1. Ca3AlO [Pm-3m]: SevenNet-0 (machine-learned potential) longitudinal speed of sound in a polycrystal 6.543 km/s, transverse speed of sound in a polycrystal 3.655 km/s, elastic Debye temperature 427.7 K
2. PbB<sub>2</sub>SiO<sub>6</sub> [R-3, No. 148]: r2SCAN+rVV10 hole mass (harmonic mean over directions) 1.458 m_e
3. TaWV<sub>2</sub>S<sub>8</sub> [Pmm2, No. 25], +2.4% biaxial strain in the (010) plane: r2SCAN+D3(BJ) longest distance from V to its first shell of neighbours 2.430 Å, strain normal to the (010) plane -0.763 %
4. Hg7S2Se3Te2 [R3m]: Stillinger-Weber (force field) elastic constant C44 16.47 GPa, Poisson's ratio (Hill average) 0.349, longitudinal speed of sound in a polycrystal 3.009 km/s, transverse speed of sound in a polycrystal 1.449 km/s, elastic Debye temperature 158.5 K
5. HgPbS<sub>2</sub> [Cm, No. 8]: PET-OMat-S (machine-learned potential) lowest optical phonon at the zone centre (negative if imaginary) 23.17 cm⁻¹
6. ordered LiTe<sub>0.25</sub>S<sub>0.75</sub> [P1, No. 1]: PBEsol (remark: doubtful) static dielectric constant 13
7. Nb2C [P-3m1], +2.4% biaxial strain in the (10-10) plane: r2SCAN lowest optical phonon at the zone centre (negative if imaginary) 147.9 cm⁻¹
8. CuIn<sub>2</sub>PSe<sub>2</sub> [I-4m2, No. 119]: BLYP+SOC shear modulus (Hill average) 23.30 GPa, Young's modulus (Hill average) 59.61 GPa, elastic constant C11 82.45 GPa, elastic constant C12 18.93 GPa, elastic constant C13 34.72 GPa, elastic constant C33 63.77 GPa
9. La<sub>2</sub>TaNb<sub>3</sub>Ir<sub>4</sub> [C222, No. 21]: r2SCAN mean distance from Nb to its 4 nearest neighbours 2.585 Å
10. SrCaPt<sub>3</sub>Zn [R3m, No. 160], +1.5% uniaxial strain along [1-100], other dimensions held: r2SCAN+SOC density of states within about 0.2 eV of the Fermi level 0.282 states/eV per atom, energy relative to the unstrained cell 2.685 meV/atom, uniaxial stress, positive in tension 2.924 GPa
11. Mg<sub>2</sub>AuIn [P4/mmm, No. 123]: r2SCAN resistivity times mean free path, ρλ (along c) 7.822 10⁻¹⁶ Ω m²
12. PdNiAgIn2 [P3m1]: MACE-MPA-0 (machine-learned potential) shear modulus (Hill average) 32.86 GPa, Young's modulus (Hill average) 87.51 GPa, elastic constant C11 130.2 GPa, elastic constant C12 75.37 GPa, elastic constant C13 50.90 GPa, elastic constant C33 164.2 GPa